Computed values

4H-Si by DFT (PBEsol) => bulk modulus K 94 GPa; vs observed: Si (Fd-3m): bulk modulus 98.8 GPa (isothermal)
tetragonal TiWC₂ (space group P4/mmm, No. 123) by DFT (PBE) => bulk modulus K 317 GPa
trigonal MgCdZnTe₃ (space group P3m1, No. 156) by PET-OMAD-S (machine-learned potential) => bulk modulus K 40 GPa
PdAuSn8 (space group C222) by PET-MAD-S 1.6 (machine-learned potential) => bulk modulus K 54 GPa